DFT results

transition-state theory on optB88-vdW//r2SCAN+rVV10 (no better than guessing on published processes) predicts that the initial uptake of tetrakis(dimethylamido)hafnium after the inhibitor butanal (100 Pa; a layer with a one-molecule gap in each cell wherever it stays) on TiN(100) (bare) versus OH-terminated a-HfO$_2$ at 6.7 per nm² (precursor supplied at 10 Pa) (remark: r2SCAN+rVV10 missed its lab check on sticking probabilities; first steps on ideal surfaces, not a film's selectivity; one patch of a glass that a learned potential made; the limits are for a further step that takes 1 s or no time; this approach missed its lab check on selectivity; uptake on HfO2 is rough; uptake on TiN(100) is rough) has a lower bound of log10 of the TiN(100)-to-HfO$_2$ uptake-rate ratio at 150 °C of -28.0, a lower bound of log10 of the TiN(100)-to-HfO$_2$ uptake-rate ratio at 250 °C of -24.9, a lower bound of log10 of the TiN(100)-to-HfO$_2$ uptake-rate ratio at 350 °C of -22.8, a log10(r_TiN(100)/r_HfO$_2$) upper bound (150 °C) of -20.8, a log10(r_TiN(100)/r_HfO$_2$) upper bound (250 °C) of -19.0 and a log10(r_TiN(100)/r_HfO$_2$) upper bound (350 °C) of -17.8.